Calculated properties

r2SCAN with HSE06 band edges predicts that a Pt-on-Si substitution in alpha-quartz SiO2 in P3221, #154 has a (1-/2-) defect level above the top of the valence band of 5.50 eV, a (1-/2-) defect level below the bottom of the conduction band of 2.28 eV, a (2-/3-) defect level above the top of the valence band of 7.70 eV and a (2-/3-) defect level below the bottom of the conduction band of 0.08 eV.

r2SCAN gives Ge on In's site next to Mg on In's site in bixbyite In2O3 in Ia-3 a (1+/0) defect level above the top of the valence band of -0.02 eV.

r2SCAN+rVV10 with HSE06 band edges gives interstitial Li in anti-CdCl2-type Cs2O in R-3m a (1+/0) defect level above the top of the valence band of 2.21 eV and a (1+/0) defect level below the bottom of the conduction band of 0.05 eV.

HSE06 gives a missing Ca atom in Ca5Ge3O11 in P-1, #2 (site 2i at 0.0 0.03 0.24) a (3+/2+) defect level above the top of the valence band of 0.17 eV, a (3+/2+) defect level below the bottom of the conduction band of 5.02 eV, a (2+/1+) defect level above the top of the valence band of 1.43 eV, a (2+/1+) defect level below the bottom of the conduction band of 3.76 eV, a (1+/2-) defect level above the top of the valence band of 1.50 eV and a (1+/2-) defect level below the bottom of the conduction band of 3.69 eV.

DD-RSH-CAM gives a Sb-on-Sn substitution in inverse spinel Zn2SnO4 in Imma, #74 a (1+/0) defect level above the top of the valence band of 4.28 eV and a (1+/0) defect level below the bottom of the conduction band of 0.03 eV.

r2SCAN with HSE06 band edges gives Na on Zn's site in NaZnP in P4/nmm a (0/1-) defect level above the top of the valence band of 0.04 eV and a (0/1-) defect level below the bottom of the conduction band of 1.73 eV.

r2SCAN with HSE06 band edges predicts that a Mg-on-Sc antisite defect in MgScGaO4 in Imma, #74 (remark: further charges may be stable) has a (0/1-) defect level above the top of the valence band of 1.29 eV and a (0/1-) defect level below the bottom of the conduction band of 3.49 eV.

HSE06 predicts that a Mg-on-Cu substitution in ordered CuBSe0.5S1.5 in C2, #5 has a (1+/1-) defect level above the top of the valence band of 2.18 eV and a (1+/1-) defect level below the bottom of the conduction band of 0.39 eV.

PBE0 gives the complex formed by an O interstitial and a Cl-on-O substitution in monoclinic ZrO2 in P21/c, #14 a (1+/1-) defect level above the top of the valence band of 2.50 eV and a (1-/2-) defect level above the top of the valence band of 5.50 eV.

HSE06 predicts that the complex formed by an In-on-Cd substitution and an In-on-Cd substitution in zinc-blende CdTe has a (2+/0) defect level above the top of the valence band of 1.48 eV and a (2+/0) defect level below the bottom of the conduction band of 0.04 eV.

r2SCAN with HSE06 band edges predicts that H in an interstitial position in spinel ZnSc2O4 has a (1+/1-) defect level above the top of the valence band of 4.03 eV and a (1+/1-) defect level below the bottom of the conduction band of 0.85 eV.

r2SCAN with HSE06 band edges gives Mg on Er's site in ErPO4 in I41/amd (remark: further charges may be stable; 4f levels left out) a (0/1-) defect level above the top of the valence band of 1.32 eV and a (0/1-) defect level below the bottom of the conduction band of 6.77 eV.

HSE06 gives Al on Ti's site in Ca4TiN4 in P-1 a (0/1-) defect level above the top of the valence band of 0.62 eV and a (0/1-) defect level below the bottom of the conduction band of 1.86 eV.

r2SCAN with HSE06 band edges predicts that Cl on S's site in RhSnS in P21/c (remark: further charges may be stable) has a (1+/0) defect level above the top of the valence band of 0.22 eV and a (1+/0) defect level below the bottom of the conduction band of 0.33 eV.

r2SCAN with HSE06 band edges gives a missing Ge atom in Ti3GeO8 in C222, #21 (remark: further charges may be stable) a (2+/1+) defect level above the top of the valence band of 0.60 eV, a (2+/1+) defect level below the bottom of the conduction band of 3.36 eV, a (1+/0) defect level above the top of the valence band of 1.02 eV, a (1+/0) defect level below the bottom of the conduction band of 2.94 eV, a (0/4-) defect level above the top of the valence band of 1.68 eV and a (0/4-) defect level below the bottom of the conduction band of 2.28 eV.

HSE06 predicts that In on Hf's site next to Sc on Hf's site in monoclinic HfO2 in P21/c has a (0/1-) defect level above the top of the valence band of 0.59 eV, a (0/1-) defect level below the bottom of the conduction band of 5.10 eV, a (1-/2-) defect level above the top of the valence band of 0.92 eV and a (1-/2-) defect level below the bottom of the conduction band of 4.77 eV.

HSE06 predicts that a S interstitial in ordered Cd0.75Zn0.25S in P-43m, #215 has a (2+/1+) defect level above the top of the valence band of 0.20 eV, a (2+/1+) defect level below the bottom of the conduction band of 2.13 eV, a (1+/0) defect level above the top of the valence band of 0.59 eV and a (1+/0) defect level below the bottom of the conduction band of 1.74 eV.

DD-RSH-CAM gives N vacancy in Y(CN2)F in P21/m (site 2e at 0.56 0.25 0.78) (remark: further charges may be stable) a (1+/0) defect level above the top of the valence band of 4.76 eV, a (1+/0) defect level below the bottom of the conduction band of 0.98 eV, a (0/1-) defect level above the top of the valence band of 5.08 eV and a (0/1-) defect level below the bottom of the conduction band of 0.66 eV.

r2SCAN with HSE06 band edges gives an In-on-Ge substitution in ordered Ge0.4375Si0.5625 in Pm, #6 (site 1a at 0.63 0 0.63) a (0/1-) defect level above the top of the valence band of 0.02 eV and a (0/1-) defect level below the bottom of the conduction band of 0.97 eV.

HSE06 predicts that Zn on Ga's site in spinel ZnGa2O4 in Fd-3m (remark: further charges may be stable) has a (0/1-) defect level above the top of the valence band of 1.00 eV and a (0/1-) defect level below the bottom of the conduction band of 3.40 eV.

r2SCAN with HSE06 band edges predicts that a N-on-O substitution in Ruddlesden–Popper Sr3Ti2O7 in I4/mmm, #139 (site 8g at 0 0.5 0.1) has a (3+/2+) defect level above the top of the valence band of 1.13 eV and a (3+/2+) defect level below the bottom of the conduction band of 2.31 eV.

HSE06 gives La on Ca's site in α-CaAlF5 in C2/c a (1+/1-) defect level above the top of the valence band of 8.60 eV and a (1+/1-) defect level below the bottom of the conduction band of 1.03 eV.

DD-RSH-CAM gives a Be interstitial in BeO in P42/mnm, #136 (remark: further charges may be stable) a (2-/3-) defect level above the top of the valence band of 9.50 eV, a (2-/3-) defect level below the bottom of the conduction band of 1.84 eV, a (3-/4-) defect level above the top of the valence band of 9.76 eV and a (3-/4-) defect level below the bottom of the conduction band of 1.58 eV.

r2SCAN with HSE06 band edges predicts that an In-on-Sn substitution in Sr2Sn in Pnma, #62 has a (0/1-) defect level above the top of the valence band of 0.37 eV and a (0/1-) defect level below the bottom of the conduction band of 0.22 eV.